{"compound": "HF-treated Si(111) (starting termination of one H per top Si, uptake of 2.6 HF per nm²)", "system": "recoil ejection of F from the surface, kick along the outward normal to the F atom, which has 1 F-Si bond to the surface and is outermost, 1.15 nm² cell at 0 K, one trajectory after a recoil of 4.881 eV, the departing fragment being the kicked atoms with any ligands that hung on them, less any that have broken away", "method": "r²SCAN molecular dynamics", "greatest force pulling the departing fragment back [eV/Å]": 4.23, "rise of the departing fragment at the greatest force [Å]": 1.37}
{"compound": "GaN(0001) with three Cl for every four top Ga atoms", "system": "recoil ejection of Ga from the surface, kick along the outward normal to the Ga atom, which has 3 Ga-N and 2 Ga-Cl bonds to the surface and lies 2.12 Å below the highest atom, 1.05 nm² cell at 0 K, one trajectory after a recoil of 7.093 eV, the departing fragment being the kicked atoms with any ligands that hung on them, less any that have broken away", "method": "r²SCAN molecular dynamics", "remark": "may be off, as the trajectory didn't conserve energy well", "greatest force pulling the departing fragment back [eV/Å]": 5.91, "rise of the departing fragment at the greatest force [Å]": 1.02}
{"compound": "initially clean Mo(110) surface with H at a coverage of 1.2 × 10¹⁴ cm⁻²", "system": "recoil ejection of MoH from the surface, single trajectory, E_recoil = 7.852 eV, whole-group kick of MoH (shared ligands counted) outward along the normal, 10 Mo-Mo + 2 H-Mo anchoring bonds, Mo depth 1.11 Å below the highest atom, 0.84 nm² cell at 0 K, departing fragment = kicked atoms + attached ligands − anything broken off", "method": "r²SCAN molecular dynamics", "greatest force pulling the departing fragment back [eV/Å]": 2.88, "rise of the departing fragment at the greatest force [Å]": 0.54}